Simulation summary

According to r²SCAN, Cu3 Sb4 Sm3 in I4̄3d (at T = 300 K) has a lattice thermal conductivity of 2.3 W/(m K), an isotopically pure lattice thermal conductivity of 2.5 W/(m K), a lattice thermal conductivity in 100 nm grains of 1.7 W/(m K), a lattice thermal diffusivity of 1.3 mm²/s, an isochoric heat capacity of 1.78 MJ/(m³ K) and a heat capacity weighted anharmonic linewidth percent of frequency of 1.1.
At the r²SCAN level, Al1 Bi1 O6 Te1 in P3̄1c (at T = 300 K) shows a lattice thermal conductivity of 6.5 W/(m K), an isotopically pure lattice thermal conductivity of 6.5 W/(m K), a lattice thermal conductivity in 100 nm grains of 4.7 W/(m K), a lattice thermal diffusivity of 2.7 mm²/s, an isochoric heat capacity of 2.42 MJ/(m³ K) and a heat capacity weighted anharmonic linewidth percent of frequency of 1.2.
At the r²SCAN level, weberite-type Sm₃TaO₇ in C222₁ (at T = 300 K) shows a lattice thermal conductivity of 3.1 W/(m K), an isotopically pure lattice thermal conductivity of 3.1 W/(m K), a lattice thermal conductivity in 100 nm grains of 2.2 W/(m K), a lattice thermal diffusivity of 1.3 mm²/s, an isochoric heat capacity of 2.35 MJ/(m³ K) and a heat capacity weighted anharmonic linewidth percent of frequency of 3.2.
At the r2SCAN+U+rVV10 level, Cl2 Mn3 O8 Sr4 in I4/mmm (at T = 600 K) shows a lattice thermal conductivity of 2.8 W/(m K), an isotopically pure lattice thermal conductivity of 2.8 W/(m K), a lattice thermal conductivity in 100 nm grains of 2.6 W/(m K), a lattice thermal diffusivity of 1.0 mm²/s, an isochoric heat capacity of 2.83 MJ/(m³ K) and a heat capacity weighted anharmonic linewidth percent of frequency of 5.8.
According to r2SCAN+rVV10, gallium(II) sulfide in C2/m (at T = 600 K) has a lattice thermal conductivity (a) of 2.1 W/(m K), a lattice thermal conductivity (b) of 11 W/(m K) and a lattice thermal conductivity (c) of 2.6 W/(m K).
At the r²SCAN level, Al1 P1 Si1 in R3m (at T = 600 K) shows a lattice thermal conductivity of 35 W/(m K), an isotopically pure lattice thermal conductivity of 35 W/(m K), a lattice thermal conductivity in 100 nm grains of 18 W/(m K), a lattice thermal diffusivity of 18 mm²/s, an isochoric heat capacity of 1.91 MJ/(m³ K) and a heat capacity weighted anharmonic linewidth percent of frequency of 0.77.
According to r2SCAN+rVV10, Al2 P4 Sr3 in Pnnm (at T = 300 K) has a lattice thermal conductivity of 4.5 W/(m K), an isotopically pure lattice thermal conductivity of 4.5 W/(m K), a lattice thermal conductivity in 100 nm grains of 2.8 W/(m K), a lattice thermal diffusivity of 3.0 mm²/s, an isochoric heat capacity of 1.50 MJ/(m³ K) and a heat capacity weighted anharmonic linewidth percent of frequency of 1.3.
At the r2SCAN+U level, Cr1 Ga1 O6 Sb1 in P4₂nm (at T = 300 K) shows a lattice thermal conductivity (a) of 16 W/(m K), a lattice thermal conductivity (b) of 16 W/(m K) and a lattice thermal conductivity (c) of 16 W/(m K).
According to r2SCAN+rVV10, As3 Bi1 Ga4 in Amm2 (at T = 300 K) (remark: metallic, and in good metals electrons carry most of the heat; the lattice part leaves out scattering by electrons, so may be too high) has a lattice thermal conductivity (a) of 17 W/(m K), a lattice thermal conductivity (b) of 12 W/(m K) and a lattice thermal conductivity (c) of 12 W/(m K).
According to r²SCAN, Pt1 Se1 Sn1 in Pca2₁ (at T = 600 K) has a lattice thermal conductivity of 4.7 W/(m K), an isotopically pure lattice thermal conductivity of 4.8 W/(m K), a lattice thermal conductivity in 100 nm grains of 3.0 W/(m K), a lattice thermal diffusivity of 2.4 mm²/s, an isochoric heat capacity of 1.95 MJ/(m³ K) and a heat capacity weighted anharmonic linewidth percent of frequency of 1.0.
According to r²SCAN, Cu3 K3 P2 in R3̄m (at T = 300 K) has a lattice thermal conductivity (a) of 1.2 W/(m K), a lattice thermal conductivity (b) of 1.2 W/(m K) and a lattice thermal conductivity (c) of 1.1 W/(m K).
At the r2SCAN+U level, La3YFe4O12 in Pm (at 600 K) shows a lattice thermal conductivity (a) of 2.8 W/(m K), a lattice thermal conductivity (b) of 2.5 W/(m K) and a lattice thermal conductivity (c) of 2.2 W/(m K).